r2SCAN+rVV10 shifted to the HSE06 gap run on NaCeSeS in R3m finished: real part of the refractive index at 589 nm with the electric field perpendicular to c = 2.25, refractive index along the c axis at 589 nm = 2.11